Compound; Symmetry; Case; Method; Static permittivity, as AMSET was given it; Polar phonon's effective energy [meV]
lithium metathiogermanate; No. 36; -; phonons at Γ and the response to a field (r²SCAN); 7.0; 50
ZnMgS₂; No. 115; -; phonons at Γ and the response to a field (r²SCAN+rVV10); 7.3; 47
beta-GaSe; P63/mmc; temperature: 300, bands: hse06, carriers: holes, doping: 19; phonons at Γ and the response to a field (r²SCAN+rVV10); 8.9; 31
trilead diarsenate; No. 14; -; phonons at Γ and the response to a field (r²SCAN+rVV10); 32.5; 34
Zn₂Ba₂Sb₂O; No. 194; -; phonons at Γ and the response to a field (r²SCAN); 18.7; 26
AlKSb₄; No. 62; -; phonons at Γ and the response to a field (r²SCAN+rVV10); 13.0; 17
pyrite-type MgSe₂; -; -; phonons at Γ and the response to a field (r²SCAN); 10.1; 36
ilmenite NaBiO3; R-3; -; phonons at Γ and the response to a field (r²SCAN); 9.6; 52
CuLaBaTe₃; No. 62; -; phonons at Γ and the response to a field (r²SCAN+rVV10); 14.5; 17
chalcopyrite-type CuPN₂; -; -; phonons at Γ and the response to a field (r²SCAN); 10.3; 94
ScGe₃Te₆; No. 2; temperature: 600, bands: hse06, carriers: holes, doping: 19; phonons at Γ and the response to a field (r²SCAN+rVV10); 14.6; 16
Y2CSe; P63/mmc; temperature: 600, bands: hse06, carriers: electrons, doping: 19; phonons at Γ and the response to a field (r²SCAN); 49.5; 47
pyrite-type CdSe₂; No. 205; -; phonons at Γ and the response to a field (r²SCAN+rVV10); 15.5; 18
ScAgBa₂O₄; No. 123; -; phonons at Γ and the response to a field (r²SCAN); 18.4; 48
MgCdGe2As4; I-4; temperature: 900, bands: hse06, carriers: electrons, doping: 19; phonons at Γ and the response to a field (r²SCAN); 14.0; 30
CdSc2Se4; Fd-3m; -; phonons at Γ and the response to a field (r²SCAN+rVV10); 15.5; 31